Simulation summary

According to RPBE//rev-vdW-DF2, the surface reaction BH3* → BH2* + H* over Ru(0001) in the presence of 2.5 adsorbed acac groups per nm² (1.59 nm² cell, acac: acetylacetonate) (remark: the clean surface's cell may differ in width) has an energy of the transition state less that on the clean surface, both relative to the gas of 0.08 eV.